Computed values

* RbMnS2 (space group I-4m2): SCAN (remark: not the ground state) total magnetic moment per atom 1.0 μB/atom
* epsilon-Co (space group P4132), -1.2% biaxial strain in the (001) plane: HSE06 total magnetic moment per atom 1.9 μB/atom; vs observed: unstrained Co (P63/mmc): saturation moment per atom = 1.715 μB (extrapolated to 0 K)
* CsSmO2 (space group R-3m): r2SCAN total magnetic moment per atom 1.2 μB/atom
* MgMoF6 (space group P-31c), -1.6% biaxial strain in the (0001) plane: HSE12s total magnetic moment per atom 0.2 μB/atom
* FeCo10Ni (space group Pmm2), at 10 GPa: PBEsol total magnetic moment per atom 1.5 μB/atom
* Ba3SrFe2Se9 (space group P3m1): PBEsol (remark: not the ground state) total magnetic moment per atom 0.0 μB/atom
* VNi7 (space group Fm-3m), +1% biaxial strain in the (001) plane: SCAN+rVV10 (remark: doubtful) total magnetic moment per atom 0.3 μB/atom
* Ba2RhZnSe6 (space group Fm-3m): SOGGA11 total magnetic moment per atom 0.1 μB/atom
* U3O8 (space group Cmmm), +2.25% biaxial strain in the (010) plane: PBEsol+SOC (remark: doubtful) total magnetic moment per atom 0.1 μB/atom
* CaCuCl6 (space group R-3): vdW-DF-C09 (remark: doubtful: the run may have ended in a false, metastable or unconverged electronic or spin state) total magnetic moment per atom 0.0 μB/atom
* BaMn2Sn2 (space group I4/mmm): vdW-DF-cx total magnetic moment per atom 0.0 μB/atom
* Sr3FeNb2O9 (space group P-3m1): r2SCAN total magnetic moment per atom 0.3 μB/atom
* Ir3Co4 (space group R3m), -1% uniaxial strain along [1-100]: PBEsol total magnetic moment per atom 0.9 μB/atom
* KGdSeS (space group P2/m): HSE06 total magnetic moment per atom 1.8 μB/atom
* NiTa2F12 (space group P-1): HSE06 total magnetic moment per atom 0.1 μB/atom
* NpSn3 (space group P4/mmm), +1.5% biaxial strain in the (100) plane: MGGAC total magnetic moment per atom 0.0 μB/atom
* Na2MnTeO6 (space group R3), spins ferromagnetic: vdW-DF-cx total magnetic moment per atom 0.3 μB/atom
* Ce2CuO4 (space group I4/mmm): PBEsol total magnetic moment per atom 0.2 μB/atom
* PtPd3Ni4 (space group I4/mmm): vdW-DF-cx total magnetic moment per atom 0.5 μB/atom
* Fe5PtNi6 (space group Cmmm): PBEsol total magnetic moment per atom 1.5 μB/atom
* MnB2GeO6 (space group R-3), spins alternating (0001) planes: PBEsol total magnetic moment per atom 0.0 μB/atom
* Hf5Mn4Co (space group P4/mmm), on the lattice of Hf5Ru4Co: HSE12s total magnetic moment per atom 0.8 μB/atom
* Fe5CoPd2Ni2 (space group P4/mmm), +2% biaxial strain in the (001) plane: LDA total magnetic moment per atom 1.7 μB/atom
* BaFeO2H (space group P4/mmm), spins up-up-down: LDA total magnetic moment per atom 0.2 μB/atom
* Co4NiAg3 (space group R-3m): AM05 total magnetic moment per atom 0.9 μB/atom
* MnTaSe3 (space group P21/m): rVV10 total magnetic moment per atom 0.0 μB/atom
* AlB2-type CrB2: WC total magnetic moment per atom 0.4 μB/atom
* UAl2 (space group Fd-3m), +0.8% uniaxial strain along [001]: WC total magnetic moment per atom 0.8 μB/atom
* Mn3Pd4In (space group I4/mmm): r2SCAN (remark: not the ground state) total magnetic moment per atom 1.7 μB/atom
* ScCr2Ge2 (space group I4/mmm): PBEsol total magnetic moment per atom 0.0 μB/atom
* CoAuAgIn (space group I-4m2), at 1.5 GPa: PBEsol total magnetic moment per atom 0.0 μB/atom
* CuAgIrBr6 (space group R3): rVV10 (remark: doubtful: the smearing may have much effect on the result) total magnetic moment per atom 0.1 μB/atom